DFT results

Crystal & Symmetry & System & Method & Remark & Result \\
\hline
Cs(NH3)NH2 & Pnma & P on N's site, site 4c at 0.14 0.25 0.38, in equilibrium with the phases into which the crystal would decompose & r2SCAN with HSE06 band edges & - & defect formation energy of the +1 charge state for EF at the valence band edge -0.39 eV; defect formation energy of the 0 charge state for EF at the valence band edge 0.55 eV \\
rutile germanium oxide & - & vacancy–vacancy defect pair (V_O–V_Ge) & HSE06 & the host may rearrange around v_Ge–v_O(+1); v_Ge–v_O can rearrange into a lower defect & (1+/1-) defect level above the top of the valence band 1.28 eV; (1+/1-) defect level below the bottom of the conduction band 2.46 eV \\
orthorhombic thallium lead iodide(011) & Cmcm, No. 63 & outermost layer I, subsurface I and I & r2SCAN+rVV10 & - & mean of the two principal surface stresses (tension positive) 0.3 N/m \\
monoclinic GaAgTeS(221) & Cc, No. 9 & outermost layer AgGa2Te2S, subsurface S, from the bulk band edges & r2SCAN+rVV10 & - & ionization potential 5.54 eV \\
diopside-type MgCaGe2O6 & - & nitrogen incorporated on the oxygen sublattice (N_O), 8f site at (0.14, 0.03, 0.01), most favorable growth conditions for the defect & r2SCAN with HSE06 band edges & - & defect formation energy at mid-gap 2.30 eV \\
La1.25Y0.75O3 & Ia-3, No. 206 & configurationally random alloy & r2SCAN & - & average Y–O nearest-neighbor distance 2.32 Å; average La–O nearest-neighbor distance 2.43 Å \\
K3BAs2 & C2/c & (110) surface, ending in KAs over K, from the bulk band edges & r2SCAN+rVV10 & - & ionization potential 3.17 eV \\
monoclinic CdHgO2 & C2/m, No. 12 & mercury interstitial (Hg_i) & HSE06 & further charges may be stable; The perfect crystal gains by a distortion that a defect or a carrier set off in another calculation, so it is probably unstable at 0 K, and these numbers are for the undistorted form & (2+/0) defect level above the top of the valence band 1.38 eV; (2+/0) defect level below the bottom of the conduction band 0.61 eV \\